First-principles data

Cs2PbCrBr6 [I4/mmm] by r2SCAN+U+rVV10 → average Bader charge of Cs 0.87 e, average Bader charge of Pb 1.20 e, average Bader charge of Cr 1.30 e, average Bader charge of Br -0.71 e